DFT results

At the HSE06 level, rhombohedral ordered MgGa₀.₅Al₁.₅O₄ (R3m) (+1.2% equibiaxial strain in (10-10)) shows a calculated E_gap of 5.23 eV.

According to r2SCAN+D3(BJ), trigonal Sr₃Ta₂TiO₉ (P-3m1) (uniaxially strained by -0.8% along [11-20]) has an electronic density of states near the Fermi level (within about 0.4 eV) of 0.225 states/eV per atom, an E(ε) − E(0) of 0.607 meV per atom and a uniaxial normal stress (compression negative) of -1.935 GPa.

At the HSE06 level, cubic TiAgNiGa (F-43m) shows a calculated E_gap of 0.00 eV.

According to PBEsol+DMFT, trigonal RhAgCuAl₅ (P3m1) has a calculated E_gap of 0.00 eV.

According to r2SCAN+D3(BJ), monoclinic TaWMoS₆ (Cm) (-2% equibiaxial strain in (001)) has a unit-cell edge length a of 11.99 angstrom, a unit cell dimension b of 3.166 angstrom, a lattice parameter c of 9.592 angstrom, a D_calc of 6.839 g cm⁻³, an avg. NN distance rNN of 2.405 angstrom and a d_min(Ta–first shell) of 2.423 angstrom.

At the LDA level, tetragonal TiVSi (P4/nmm) shows a min. optical phonon freq. at Γ (imag. as negative) of 162.9 cm-1.

According to MACE-MPA-0 (machine-learned potential), trigonal Co₅Pd (P-3m1) has a C44 of 81.29 GPa, a Poisson's ratio (Hill) of 0.284, a longitudinal acoustic velocity (polycrystalline average) of 5.768 km s⁻¹, a transverse sound velocity vt of the polycrystalline aggregate of 3.168 km s⁻¹ and a Debye temperature from elastic wave velocities of 461.5 K.

At the PET-OMat-S (machine-learned potential) level, CoCu3 (Cmmm) shows an isotropic shear modulus μ (Hill approximation) of 59.58 GPa, an aggregate Young's modulus Y (VRH) of 158.3 GPa, a Poisson's ratio (Hill) of 0.328, a longitudinal acoustic velocity (polycrystalline average) of 5.098 km s⁻¹, a transverse sound velocity vt of the polycrystalline aggregate of 2.577 km s⁻¹ and a Debye temperature from elastic wave velocities of 380.5 K.

At the TASK level, rhombohedral Pb₂Zn₃S₅ (R3m) (under an applied pressure of 6 GPa) shows a calculated lowest direct bandgap of 1.871 eV.

At the PET-MAD-S 1.6 (machine-learned potential) level, GeSi4C5 (P3m1) shows a formation energy of -0.19 eV per atom.

At the r2SCAN+rVV10 level, monoclinic C₅FeSe₅ (C2/c) shows an average electron effective mass of 3.15 m_e.

According to r2SCAN, orthorhombic Fe₇Ni (Cmmm) has an electronic density of states near the Fermi level (within about 0.2 eV) of 0.724 states/eV per atom, a near-EF spin polarization of -60.85 % and a max. atomic spin moment ms of 2.717 μ_B.

According to r2SCAN, rhombohedral VFe₄AlSi₂ (R3m) (uniaxially strained by -0.8% along [0001]) has an electronic density of states near the Fermi level (within about 0.4 eV) of 0.397 states/eV per atom, an E(ε) − E(0) of 0.850 meV per atom and a uniaxial normal stress (compression negative) of -3.168 GPa.

At the PBEsol level, InSeO3H (P-1) shows an average volume per atom of 13.4 Å³/atom.

At the PET-MAD-S 1.6 (machine-learned potential) level, kesterite Cu2ZnSiS4 (I-4) shows a C44 of 45.96 GPa, a Poisson's ratio (Hill) of 0.319, a longitudinal acoustic velocity (polycrystalline average) of 5.536 km s⁻¹, a transverse sound velocity vt of the polycrystalline aggregate of 2.854 km s⁻¹ and a Debye temperature from elastic wave velocities of 363.5 K.

According to r2SCAN+D3(BJ), orthorhombic Ge₂H₆O₂Se (Cmcm) (remark: doubtful) has a mh* (harmonic average over directions) of 1.242 m_e.